First-principles data

Ge2SnTiO6 (#123) by vdW-DF-cx (remark: doubtful: it includes the strain energy of another functional's geometry) => formation energy -1.74 eV/atom
MgZnO2 (P-4m2) by SevenNet-l3i5 (machine-learned potential) => formation energy -2.02 eV/atom
WPCl (#187) by rev-vdW-DF2 => formation energy -0.05 eV/atom
PtIrGeSi (Pmn21) by PBEsol (remark: doubtful: it includes the strain energy of another functional's geometry) => formation energy -0.60 eV/atom